Simulation summary

We ran HSE06 on r2SCAN geometries on a Zn atom (bonded to 3 O; to 4 O without the defect; 1.56 Å from the defect) at an O vacancy (charge 0; the missing O was bonded to 3 In and 1 Zn; nearest metals Zn at 1.6 Å, In at 1.6 Å, In at 2.3 Å, In at 2.5 Å and Ga at 3.6 Å) in amorphous InGaZnO4 (remark: such values missed their lab check; a learned potential made the glass) and found that its quadrupole coupling C_Q of ⁶⁷Zn is -17.8 MHz.